Simulation summary

| compound | case | functional | remark | IR intensity per cell from the dynamic dipole normal to the surface [km/mol] |
|---|---|---|---|---|
| Q³ α-cristobalite SiO2(101) surface (4.9 SiOH nm⁻²) | band of the Si-O stretch of OH bonded to Si (mixed with the motion of the slab's own bonds; bend of OH bonded to Si; 5 modes per cell) at the reacting site before the step O-Ru(C5H5)(CO)2* + H2O → O-Ru(OH)(CO)2* + CpH (earlier: RuCpEt(CO)2 binds at O-H and loses Et as C2H6), 1.6 nm² supercell | r²SCAN+rVV10 | not checked against measurements | 200 |